Calculated properties

* CaO10SrTe2Zn2 (space group C2, #5): SevenNet-0 (machine-learned potential) maximum phonon frequency at Γ (simulation cell) 736.6 cm^-1
* AlPSSn (space group P3m1, #156): LDA (remark: without LO-TO splitting) ω_max(Γ) 383 cm^-1
* LaTiNi2Zn (space group I-4m2): r²SCAN lowest ω_opt(Γ) (< 0 if imaginary) 90.58 cm^-1
* CCsFO3Pb (space group P-6m2, #187), (0001) plane strained biaxially by +1.5%, remaining dimensions unchanged: GGA-PBEsol lowest ω_opt(Γ) (< 0 if imaginary) -27.07 cm^-1
* Bi2S3Sb2Te3 (space group R-3m, #166): r²SCAN+D3(BJ) unit cell dimension a 4.146 Å, cell length c 58.86 Å, density 6.484 g/cm3, mean nearest-neighbor separation 2.900 Å, minimum distance from Te to its nearest neighbors 2.963 Å, distance from tellurium to the furthest atom in its first coordination sphere 3.144 Å
* KRhS2 (space group P-3m1, #164): PET-OMAD-S (machine-learned potential) E_f -0.82 eV per atom
* AlAs2Ga2P (space group P3m1, #156), under an applied pressure of 4 GPa: HSE06 mean atomic volume 21.0 Å³/atom
* LiBeP (space group R-3m): GGA-PBEsol Debye temperature from elastic constants 731.7 K
* As2OSr4 (space group I4mm, #107): r²SCAN (remark: without LO-TO splitting) ω_max(Γ) 357 cm^-1
* IrPt10Rh (space group C2/m, #12), under biaxial strain of +1.5% in the (001) plane: r²SCAN distance from iridium to the furthest atom in its first coordination sphere 2.808 Å, lattice strain Δd/d_0 of the (001) planes -1.989 %
* C2Ta2Zr (space group Immm, #71): r²SCAN+D3(BJ) density of electronic states g(E) within roughly 0.2 eV on either side of the Fermi level 0.302 states/eV per atom
* BeCuInSe3 (space group Cm, #8): r²SCAN E_f -0.65 eV per atom